Calculated properties

1. AlAs₂B₃P₂ (No. 160), point defect Ge_As (3-fold site), substituted fraction x = 1/8: SevenNet-l3i5 (machine-learned potential) substitution energy 0.69 eV